First-principles data

the Al-P hydrolysis step in acidic wet etching of AlP (modeled by the AlCl2(H2O)-PH2 cluster) with aqueous H3O⁺ (3 further explicit waters, etchant at 1 mol/L, hydrolysis) was studied in ωB97M-V/SMD//B3LYP-D4 (remark: this method missed its lab check; includes the metal's uptake of water; the metal may hold too few waters), where its Gibbs energy of the reactant complex relative to the separated reactants (25 °C) equals 20.6 kJ/mol, its Gibbs energy of the first transition state relative to the separated reactants (H transfer, 25 °C) equals 46.0 kJ/mol, its Gibbs energy of the intermediate relative to the separated reactants (with the bond whole and no new group other than water on the metal, 25 °C) equals -72.4 kJ/mol and its Gibbs energy of the product complex relative to the separated reactants (25 °C) equals -99.7 kJ/mol.

Within ωB97M-V/C-PCM//B3LYP-D4, Ge–N bond cleavage in GeF3-NHGe(OH)3 (a cluster model of an oxidized germanium nitride surface) by HF2⁻ in aqueous solution (3 further explicit waters, etchant at 1 mol/L, associative path) (remark: this method missed its lab check) is found to have a Gibbs energy of the reactant complex relative to the separated reactants (25 °C) of 14.7 kJ/mol, a Gibbs energy of the first transition state relative to the separated reactants (Ge-O forms, 25 °C) of 12.0 kJ/mol, a Gibbs energy of the first intermediate relative to the separated reactants (adduct, 25 °C) of -28.4 kJ/mol, a Gibbs energy of the second intermediate relative to the separated reactants (adduct, 25 °C) of -22.9 kJ/mol, a Gibbs energy of the third transition state relative to the separated reactants (2 H transfers, 25 °C) of -17.4 kJ/mol and a Gibbs energy of the third intermediate relative to the separated reactants (adduct, 25 °C) of -30.0 kJ/mol.

Within ωB97M-V/SMD//B3LYP-D4, Zr–N bond cleavage in Zr(OH)3-NHZr(OH)3 (a cluster model of an oxidized zirconium nitride surface) by HF2⁻ in aqueous solution (3 further explicit waters, etchant at 1 mol/L, a path on which the metal first binds the new group) (remark: this method missed its lab check; includes the metal's uptake of water; the metal may hold too few waters; forms with a further bridge, which can be much lower, were left out) is found to have a Gibbs energy of the reactant complex relative to the separated reactants (25 °C) of -134.3 kJ/mol, a Gibbs energy of the first transition state relative to the separated reactants (Zr-F forms, 25 °C) of -117.1 kJ/mol, a Gibbs energy of the first intermediate relative to the separated reactants (with the bond whole and a new group other than water on the metal, 25 °C) of -180.6 kJ/mol, a Gibbs energy of the second transition state relative to the separated reactants (Zr-F forms, 25 °C) of -158.7 kJ/mol, a Gibbs energy of the second intermediate relative to the separated reactants (with the bond whole and a new group other than water on the metal, 25 °C) of -222.1 kJ/mol and a Gibbs energy of the third transition state relative to the separated reactants (Zr-N breaks, 25 °C) of -157.1 kJ/mol.

Within ωB97M-V/C-PCM//B3LYP-D4, the aqueous cleavage of the Ge-Si bond of GeH2(SiH3)-SiH3 (a cluster model of SiGe) by HF2⁻ (6 further explicit waters, etchant at 1 mol/L, direct path with no adduct) (remark: this method missed its lab check) is found to have a Gibbs energy of the reactant complex relative to the separated reactants (25 °C) of 33.0 kJ/mol, a Gibbs energy of the transition state relative to the separated reactants (Si-F forms, Ge-F forms, Ge-Si breaks and H transfer, 25 °C) of 168.4 kJ/mol and a Gibbs energy of the product complex relative to the separated reactants (25 °C) of 27.6 kJ/mol.

the wet-etch step in which liquid water breaks the Si-C bond of Si(OH)3-CH2SiH3 (cluster model for SiC or SiCO) (6 further explicit waters, in pure water, associative path) was studied in ωB97M-V/C-PCM//B3LYP-D4 (remark: this method missed its lab check), where its Gibbs energy of the reactant complex relative to the separated reactants (25 °C) equals 8.3 kJ/mol, its Gibbs energy of the intermediate relative to the separated reactants (adduct, 25 °C) equals 65.8 kJ/mol, its Gibbs energy of the second transition state relative to the separated reactants (Si-C breaks and 2 H transfers, 25 °C) equals 185.3 kJ/mol and its Gibbs energy of the product complex relative to the separated reactants (25 °C) equals -74.0 kJ/mol.

Within ωB97M-V/SMD//B3LYP-D4, oxidative attack of aqueous ClO⁻ on the Si–H bond of Si(OH)3-H (3 further explicit waters, etchant at 1 mol/L, multistep oxidation) (remark: this method missed its lab check) is found to have a Gibbs energy of the reactant complex relative to the separated reactants (25 °C) of 10.2 kJ/mol, a Gibbs energy of the first transition state relative to the separated reactants (Si-O forms, 25 °C) of 33.3 kJ/mol, a Gibbs energy of the intermediate relative to the separated reactants (adduct, 25 °C) of 30.1 kJ/mol, a Gibbs energy of the second transition state relative to the separated reactants (H-O forms, Si-H breaks and O-Cl breaks, 25 °C) of 72.5 kJ/mol and a Gibbs energy of the product complex relative to the separated reactants (25 °C) of -422.3 kJ/mol.

Within LC-ωPBE-D3(BJ)/SMD//B3LYP-D4, Si-H oxidation in Si(SiH3)2F-H by H2O2 with F⁻ in water (Si cluster model) (3 further explicit waters, etchant at 1 mol/L, its parts already together, multistep oxidation) (remark: this method missed its lab check) is found to have a Gibbs energy of the reactant complex relative to the separated reactants (25 °C) of 16.8 kJ/mol, a Gibbs energy of the intermediate relative to the separated reactants (adduct, 25 °C) of 20.0 kJ/mol, a Gibbs energy of the second transition state relative to the separated reactants (H-O forms, Si-H breaks, O-O breaks and H transfer, 25 °C) of 98.1 kJ/mol and a Gibbs energy of the product complex relative to the separated reactants (25 °C) of -440.1 kJ/mol.

Within r2SCAN-D4/SMD//B3LYP-D4, the aqueous cleavage of the Sc-O bond of ScCl2(H2O)-OSc(OH)2(H2O) (a cluster model of Sc2O3) by water (3 further explicit waters, in pure water, hydrolysis) (remark: this method missed its lab check; includes the metal's uptake of water; the metal may hold too few waters; forms with a further bridge, which can be much lower, were left out) is found to have a Gibbs energy of the reactant complex relative to the separated reactants (25 °C) of -103.9 kJ/mol, a Gibbs energy of the transition state relative to the separated reactants (Sc-O breaks, 25 °C) of -54.6 kJ/mol and a Gibbs energy of the product complex relative to the separated reactants (25 °C) of -71.1 kJ/mol.

Within ωB97M-V/SMD//B3LYP-D4, the aqueous cleavage of the Sn-O bond of SnF3-OSn(OH)3 (a cluster model of SnO2) by H3PO4 (3 further explicit waters, etchant at 1 mol/L, a path on which the metal first binds the new group) (remark: this method missed its lab check; includes the metal's uptake of water; the metal may hold too few waters; forms with a further bridge, which can be much lower, were left out) is found to have a Gibbs energy of the reactant complex relative to the separated reactants (25 °C) of -142.6 kJ/mol, a Gibbs energy of the intermediate relative to the separated reactants (with the bond whole and a new group other than water on the metal, 25 °C) of -186.5 kJ/mol and a Gibbs energy of the product complex relative to the separated reactants (25 °C) of -153.4 kJ/mol.

Within ωB97M-V/SMD//B3LYP-D4, the aqueous cleavage of the Si-O bond of Si(CH2CH2CF3)(OH)2-OSiH3 (a cluster model of a low-k film or a silane's monolayer) by HF2⁻ (3 further explicit waters, etchant at 1 mol/L, associative path) (remark: this method missed its lab check) is found to have a Gibbs energy of the reactant complex relative to the separated reactants (25 °C) of 23.1 kJ/mol, a Gibbs energy of the first transition state relative to the separated reactants (Si-F forms, 25 °C) of 52.2 kJ/mol, a Gibbs energy of the intermediate relative to the separated reactants (adduct, 25 °C) of 45.3 kJ/mol, a Gibbs energy of the second transition state relative to the separated reactants (Si-O breaks and H transfer, 25 °C) of 48.5 kJ/mol and a Gibbs energy of the product complex relative to the separated reactants (25 °C) of 14.4 kJ/mol.

Within DLPNO-CCSD(T)/CBS//B3LYP-D4 plus ωB97M-V/SMD solvation, neutral Si–N bond hydrolysis in SiF3–NHBH2 (SiBN cluster model) in water (3 further explicit waters, in pure water, associative path) (remark: this method missed its lab check) is found to have a Gibbs energy of the reactant complex relative to the separated reactants (25 °C) of 24.9 kJ/mol, a Gibbs energy of the first intermediate relative to the separated reactants (adduct, 25 °C) of 12.7 kJ/mol, a Gibbs energy of the second transition state relative to the separated reactants (3 H transfers, 25 °C) of 61.7 kJ/mol, a Gibbs energy of the second intermediate relative to the separated reactants (adduct, 25 °C) of 20.2 kJ/mol and a Gibbs energy of the product complex relative to the separated reactants (25 °C) of -25.8 kJ/mol.

Within ωB97M-V/SMD//B3LYP-D4, the Si-O hydrolysis step in acidic wet etching of SiO2 (modeled by the Si(OH)F2-OSiH3 cluster) with aqueous H3O⁺ (no further explicit waters, etchant at 1 mol/L, associative path) (remark: this method missed its lab check; with so few waters the separated reactants lie too high, so the etchant seems too reactive) is found to have a Gibbs energy of the reactant complex relative to the separated reactants (25 °C) of 11.7 kJ/mol, a Gibbs energy of the first transition state relative to the separated reactants (Si-O forms and H transfer, 25 °C) of 94.6 kJ/mol, a Gibbs energy of the intermediate relative to the separated reactants (adduct, 25 °C) of 58.9 kJ/mol, a Gibbs energy of the second transition state relative to the separated reactants (Si-O breaks and H transfer, 25 °C) of 91.3 kJ/mol and a Gibbs energy of the product complex relative to the separated reactants (25 °C) of 47.5 kJ/mol.